Calculated properties

| Formula | Space group | Theory | Result |
|---|---|---|---|
| Ni7Rh | Fm-3m, cubic | r²SCAN | net magnetic moment 0.78 μB/atom |
| Fr2EuCl4 | I4/mmm, tetragonal | r2SCAN+rVV10 shifted to the HSE06 gap | refractive index at long wavelengths 1.63; electronic permittivity 2.66; refractive index at 589 nm 1.66; birefringence at long wavelengths 0.010; birefringence at 589 nm 0.021; onset of direct absorption at 1 per μm 3.02 eV |